Computed values

compound & symmetry & system & method & remark & result \\
\hline
monoclinic zirconium(IV) oxide & P2$_1$/c & fluorine–germanium defect pair ($\mathrm{F_{O}}$–$\mathrm{Ge_{Zr}}$), most stable geometry for each charge state & DFT (r2SCAN) & not checked against measurements & lowest principal value of the elastic dipole (positive if it expands the crystal) (charge +1, Fermi level at the valence band top) -7.4 eV; middle principal value of the elastic dipole (positive if it expands the crystal) (charge +1, Fermi level at the valence band top) -5.9 eV; highest principal value of the elastic dipole (positive if it expands the crystal) (charge +1, Fermi level at the valence band top) 5.4 eV \\
zinc blende ZnTe & - & carbon in an interstitial position & DD-RSH-CAM & a lower state may be missing; spin-orbit coupling matters here, and is left out; this method missed its lab check & transition level above valence band (-1/-2) 1.86 eV; transition level below conduction band (-1/-2) 0.95 eV \\
HfZrO4 & Pc & Sc on Hf's site next to Y on Hf's site, polar orthorhombic phase, Hf and Zr in alternate (001) planes, charge -1, spin 1/2, about C1 symmetry, nucleus: Hf with 7 O at 2.08 to 2.23 Å, 3.58 Å from the atom with the most spin & r2SCAN on HSE06 geometries & this charge is never the stable one; the isotropic part lacks core polarization & isotropic ¹⁷⁷Hf hyperfine coupling a -14.1 MHz; axial ¹⁷⁷Hf hyperfine coupling b (A∥ = a + 2b) -0.24 MHz \\
subsurface interstitial H under the stepped Rh(211) surface & - & the most weakly bound atom of an adsorbed layer of 15.5 H atoms/nm² (11 per cell), with the others left on the surface, most stable site up to 2.15 Å deep & rev-vdW-DF2 & - & height of H above the clean surface's top atoms -2.08 Å; distance from H to the nearest Rh 1.87 Å; distance from H to the nearest other H of the layer 3.33 Å; Bader charge of H -0.06 e \\
(101) surface of α-cristobalite SiO$_2$ with 4.9 Q³ silanols per nm² & - & reaction Mg-O-H* + TiCl4 → Mg-O-TiCl3* + HCl (next cycle's ligand exchange; following O-H* + MgCp2 → O-Mg(C5H5)* + CpH and then O-Mg(C5H5)* + H2O → O-Mg(OH)* + CpH; the grafted Mg is bonded to two O and one OH of the surface), simulation box cross-sectional area: 1.63 nm2 & HSE06-D3(BJ)//r2SCAN+rVV10 & the reference surface relaxed to a lower form; the starting fragment isn't quite the equation's & lowest unoccupied level of the slab (after the step, with any gaseous product gone, relative to vacuum) -3.23 eV \\
Al$_2$SbAs & P$\bar{4}$m2 & tin replacing aluminum, ordered alloy & HSE06 + a hydrogenic model with r2SCAN's band mass & spin-orbit coupling matters here, and is left out; this method missed its lab check & transition level above valence band (+1/0) 1.32 eV; transition level below conduction band (+1/0) 0.02 eV \\
amorphous In-Zn oxide (In:Zn = 5:1) & - & O atom (bonded to 4 In at 2.15 to 2.26 Å), defect-free, quenched sample 6 & DFT (r2SCAN) & such values missed their lab check; a learned potential made the glass & quadrupole coupling C_Q of ¹⁷O 2.36 MHz; field-gradient asymmetry η 0.54 \\
monoclinic hafnium(IV) oxide & - & indium–titanium defect pair ($\mathrm{In_{Hf}}$–$\mathrm{Ti_{Hf}}$), most stable geometry for each charge state & hybrid DFT (HSE06) & the pair may not be bound; the supercell may bias an open shell's anisotropy; not checked against measurements & lowest principal value of the elastic dipole (positive if it expands the crystal) (charge -2, Fermi level at the valence band top) -0.8 eV; middle principal value of the elastic dipole (positive if it expands the crystal) (charge -2, Fermi level at the valence band top) 0.7 eV; highest principal value of the elastic dipole (positive if it expands the crystal) (charge -2, Fermi level at the valence band top) 8.5 eV \\
clean wurtzite ZnO(10$\bar{1}$0) & - & O atom (bonded to Mo) of intact adsorbed MoO2Cl2, at a coverage of 0.75/nm² & r2SCAN ΔSCF on r2SCAN+rVV10 geometries & not checked against measurements; partly dissociated, with a bond stretched by over 18%; at best metastable, as a reacted form is lower; less sure, as electrons probably drifted into a level that the hole pulls down & core-level O 1s binding-energy shift (relative to O bonded to Mo in gaseous MoO2Cl2) -1.90 eV; final-state (screening) part of the O 1s shift (relative to O bonded to Mo in gaseous MoO2Cl2) -1.56 eV \\
indium zinc oxide (amorphous, 1 In per 2 Zn) & - & O atom (bonded to 2 In and 2 Zn; 3.46 Å from the defect) at interstitial H (charge -1; as a hydroxyl; nearest metals In at 2.4 Å, Zn at 2.5 Å, Zn at 2.5 Å, In at 2.6 Å and Zn at 3.4 Å) & HSE06 on r2SCAN geometries & such values missed their lab check; a learned potential made the glass; it may ionize in a larger cell; metals trap two of the electrons, and in HSE06 such forms are almost never as stable as charge +1 & quadrupole coupling C_Q of ¹⁷O -1.35 MHz \\
rock salt magnesium monoxide & - & boron–titanium defect pair ($\mathrm{B_{Mg}}$–$\mathrm{Ti_{Mg}}$), charge -1, spin 1, about Cs symmetry, nucleus: O with 5 Mg at 1.98 to 2.06 Å, 4.7 Å from the atom with the most spin & DD-PBE0 on HSE06 geometries & - & isotropic ¹⁷O hyperfine coupling a -3.29 MHz; axial ¹⁷O hyperfine coupling b (A∥ = a + 2b) -0.57 MHz; quadrupole coupling eQVzz/h of ¹⁷O 1.52 MHz; net spin on the atom (in its Voronoi cell) 0.009 electrons \\
3C-SiC (F-43m) containing 1.5×10²¹ cm⁻³ of substitutional Se_Si (3.12% of the Si sublattice) & - & neutral impurities periodically arranged on sites of -43m symmetry, undoped crystal's r2SCAN cell dimensions, no spin-orbit interaction & TASK on r2SCAN geometries & not checked against measurements; another form is close in energy, and other methods may prefer it & number of free electrons per dopant 2 \\
reaction Si(CH3)3(OCH(CH2N(CH3)2)(CH3))* → Si(CH3)2(OCH(CH2N(CH3)2)(CH3))* + CH3* on Cu(111) & - & - & r2SCAN+rVV10//rev-vdW-DF2 & the same calculation in rev-vdW-DF2 missed its lab check & activation barrier from the adsorbed reactant 1.57 eV; energy of the transition state relative to the gas-phase reactant 0.32 eV \\
clean (110) surface of tungsten & - & Cl atom (bonded to Ta) of intact adsorbed TaCl5, at a coverage of 0.88/nm² & PBEsol ΔSCF on r2SCAN+rVV10 geometries & not checked against measurements; partly dissociated, with a bond stretched by over 18%; at best metastable, as a reacted form is lower; a charge-transfer final state, so the main line may lie higher & core-level Cl 2p3/2 binding-energy shift (relative to Cl bonded to Ta in gaseous TaCl5, a mean over 5 such atoms, after adding the adsorbate-free surface's work function) -2.70 eV \\
vapor-phase conversion of Ti(CH$_3$)Cl$_3$ to Ti(N(CH$_3$)$_2$)(CH$_3$)Cl$_2$ by protonolysis with HN(CH$_3$)$_2$ (byproduct HCl) & - & - & ωB97X-D3(BJ) & - & Ti-Cl distance (reacting bond in the first reactant) 2.17 Å; Ti-Cl Mayer bond order (reacting bond in the first reactant) 1.15; Hirshfeld charge on the Ti in the first reactant 0.45 e; H-N distance (reacting bond in the second reactant) 1.01 Å; H-N Mayer bond order (reacting bond in the second reactant) 0.98 \\
Pr-doped monoclinic ZrO$_2$ (P21/c) with Pr on 18.8% of cation sites and charge-compensating vacancies on 4.69% of O sites & - & zero stress, one Zr$_{26}$Pr$_6$O$_{61}$ special quasirandom structure (SQS) & r2SCAN+rVV10 & - & density 5.938 g/cm³; effective polar phonon frequency 310 cm-1 \\